Co4Ga9Ti11 [No. 65] by DFT (r2SCAN) (remark: the magnetic order is undecided) → highest magnetic moment on any atom 0.88 μB, μ_0M_s 0.05 T, magnitude of the spin polarisation P at the Fermi energy 20 %, energy of the lowest non-ferromagnetic order relative to the ferromagnetic state -20 meV per magnetic atom
BaV10O15 [Cmce] by r²SCAN+U (remark: the magnetic order is undecided) → highest magnetic moment on any atom 1.75 μB, μ_0M_s 0.00 T, energy of the lowest non-ferromagnetic order relative to the ferromagnetic state -58 meV per magnetic atom
Ni3Sr [No. 194] by DFT (r2SCAN) (remark: the magnetic order is undecided) → highest magnetic moment on any atom 0.45 μB, μ_0M_s 0.00 T, magnitude of the spin polarisation P at the Fermi energy 0.00 %, energy of the lowest non-ferromagnetic order relative to the ferromagnetic state 0.0 meV per magnetic atom
NaCaMnO4 [Pnma] by r²SCAN+U → highest magnetic moment on any atom 1.55 μB, μ_0M_s 0.00 T, energy of the lowest non-ferromagnetic order relative to the ferromagnetic state -2 meV per magnetic atom
RhMo7(P2O7)8 [P-1] by r²SCAN+U (remark: the magnetic order is undecided) → highest magnetic moment on any atom 1.15 μB, μ_0M_s 0.10 T, energy of the lowest non-ferromagnetic order relative to the ferromagnetic state -1 meV per magnetic atom
wolframite-type MnMoO4 [P2/c] by r²SCANh → highest magnetic moment on any atom 4.09 μB, μ_0M_s 0.00 T, energy of the lowest non-ferromagnetic order relative to the ferromagnetic state -20 meV per magnetic atom
Co2InTb2 [No. 65] by DFT (r2SCAN) (remark: 4f moments left out) → highest magnetic moment on any atom 1.53 μB, μ_0M_s 0.00 T, magnitude of the spin polarisation P at the Fermi energy 0.00 %, energy of the lowest non-ferromagnetic order relative to the ferromagnetic state -30 meV per magnetic atom
Ba8C8F16O24RhZn7 [No. 6] by DFT (r2SCAN) (remark: the magnetic order is undecided) → highest magnetic moment on any atom 0.67 μB, μ_0M_s 0.01 T, energy of the lowest non-ferromagnetic order relative to the ferromagnetic state 0.0 meV per magnetic atom
InMnSi [No. 139] by DFT (r2SCAN) → highest magnetic moment on any atom 2.74 μB, μ_0M_s 0.00 T, magnitude of the spin polarisation P at the Fermi energy 0.00 %, energy of the lowest non-ferromagnetic order relative to the ferromagnetic state -52 meV per magnetic atom
ClSTi [No. 59] by r²SCAN+rVV10 → highest magnetic moment on any atom 0.52 μB, μ_0M_s 0.00 T, magnitude of the spin polarisation P at the Fermi energy 0.00 %, energy of the lowest non-ferromagnetic order relative to the ferromagnetic state -13 meV per magnetic atom
O16OsZn15 [No. 1] by DFT (r2SCAN) (remark: the magnetic order is undecided) → highest magnetic moment on any atom 0.76 μB, μ_0M_s 0.06 T, energy of the lowest non-ferromagnetic order relative to the ferromagnetic state 0.0 meV per magnetic atom
Ba2NiWO6 [Fm-3m] by hybrid DFT (HSE06) → highest magnetic moment on any atom 1.75 μB, μ_0M_s 0.00 T, energy of the lowest non-ferromagnetic order relative to the ferromagnetic state -10 meV per magnetic atom [expt.: ordered moment = 2.3 μB (perovskite, for Ni, neutron diffraction)]
Cr2FeLi3O6 [No. 12] by r²SCAN+U → highest magnetic moment on any atom 3.97 μB, μ_0M_s 0.00 T, energy of the lowest non-ferromagnetic order relative to the ferromagnetic state -44 meV per magnetic atom
EuGaSn [No. 194] by DFT (r2SCAN) (remark: the magnetic order is undecided) → highest magnetic moment on any atom 6.92 μB, μ_0M_s 0.00 T, magnitude of the spin polarisation P at the Fermi energy 0.00 %, energy of the lowest non-ferromagnetic order relative to the ferromagnetic state -1 meV per magnetic atom
AlCo2Fe2 [No. 166] by DFT (r2SCAN) → highest magnetic moment on any atom 2.84 μB, μ_0M_s 1.71 T, magnitude of the spin polarisation P at the Fermi energy 24 %, energy of the lowest non-ferromagnetic order relative to the ferromagnetic state 177 meV per magnetic atom
Ni5P2Sr [No. 71] by DFT (r2SCAN) (remark: the magnetic order is undecided) → highest magnetic moment on any atom 0.14 μB, μ_0M_s 0.05 T, magnitude of the spin polarisation P at the Fermi energy 15 %, energy of the lowest non-ferromagnetic order relative to the ferromagnetic state 1 meV per magnetic atom
D019 InNi3 by DFT (r2SCAN) → highest magnetic moment on any atom 0.43 μB, μ_0M_s 0.00 T, magnitude of the spin polarisation P at the Fermi energy 0.00 %, energy of the lowest non-ferromagnetic order relative to the ferromagnetic state -5 meV per magnetic atom
Cu18O36Sc17V [No. 164] by r²SCANh (remark: the magnetic order is undecided) → highest magnetic moment on any atom 1.56 μB, μ_0M_s 0.03 T
AgCoO4P [No. 2] by r²SCAN+U → highest magnetic moment on any atom 2.61 μB, μ_0M_s 0.00 T, energy of the lowest non-ferromagnetic order relative to the ferromagnetic state -4 meV per magnetic atom
Ba2CaO6Os [No. 225] by DFT (r2SCAN) → highest magnetic moment on any atom 0.90 μB, μ_0M_s 0.16 T, magnitude of the spin polarisation P at the Fermi energy 100 %, energy of the lowest non-ferromagnetic order relative to the ferromagnetic state 7 meV per magnetic atom
Co10Ga3La [No. 42] by DFT (r2SCAN) → highest magnetic moment on any atom 1.98 μB, μ_0M_s 0.96 T, magnitude of the spin polarisation P at the Fermi energy 44 %, energy of the lowest non-ferromagnetic order relative to the ferromagnetic state 22 meV per magnetic atom
Fe3Mn5 [No. 65] by DFT (r2SCAN) → highest magnetic moment on any atom 3.67 μB, μ_0M_s 1.02 T, magnitude of the spin polarisation P at the Fermi energy 84 %
As2Co2Nd [No. 139] by DFT (r2SCAN) (remark: 4f moments left out; the magnetic order is undecided) → highest magnetic moment on any atom 0.98 μB, μ_0M_s 0.26 T, magnitude of the spin polarisation P at the Fermi energy 2 %, energy of the lowest non-ferromagnetic order relative to the ferromagnetic state 0.0 meV per magnetic atom
NaCu5Br12 [P-1] by r²SCAN+rVV10 → highest magnetic moment on any atom 0.48 μB, μ_0M_s 0.00 T, energy of the lowest non-ferromagnetic order relative to the ferromagnetic state -7 meV per magnetic atom
CrNbSi [No. 189] by DFT (r2SCAN) → highest magnetic moment on any atom 2.36 μB, μ_0M_s 0.58 T, magnitude of the spin polarisation P at the Fermi energy 28 %, energy of the lowest non-ferromagnetic order relative to the ferromagnetic state 44 meV per magnetic atom
NbMo2O8 [P-3m1] by DFT (r2SCAN) (remark: the magnetic order is undecided) → highest magnetic moment on any atom 0.14 μB, μ_0M_s 0.04 T, magnitude of the spin polarisation P at the Fermi energy 30 %
Co5HgO42Si12Sr12 [No. 1] by r²SCAN+U (remark: the magnetic order is undecided) → highest magnetic moment on any atom 2.51 μB, μ_0M_s 0.03 T, energy of the lowest non-ferromagnetic order relative to the ferromagnetic state -2 meV per magnetic atom
La5Mn5O16 [No. 1] by DFT (r2SCAN) → highest magnetic moment on any atom 3.21 μB, μ_0M_s 0.68 T, magnitude of the spin polarisation P at the Fermi energy 100 %, energy of the lowest non-ferromagnetic order relative to the ferromagnetic state 15 meV per magnetic atom
AuMn6O24P7 [No. 11] by r²SCAN+U → highest magnetic moment on any atom 4.26 μB, μ_0M_s 0.00 T, energy of the lowest non-ferromagnetic order relative to the ferromagnetic state -3 meV per magnetic atom
NdPr2Si2 [No. 127] by DFT (r2SCAN) (remark: 4f moments left out; the magnetic order is undecided) → highest magnetic moment on any atom 0.13 μB, μ_0M_s 0.06 T, magnitude of the spin polarisation P at the Fermi energy 31 %
F64SbSi15 [No. 215] by rev-vdW-DF2 (remark: the magnetic order is undecided) → highest magnetic moment on any atom 0.14 μB, μ_0M_s 0.01 T
Sb3Ti5 [No. 193] by r²SCAN+rVV10 → highest magnetic moment on any atom 0.47 μB, μ_0M_s 0.13 T, magnitude of the spin polarisation P at the Fermi energy 26 %, energy of the lowest non-ferromagnetic order relative to the ferromagnetic state 4 meV per magnetic atom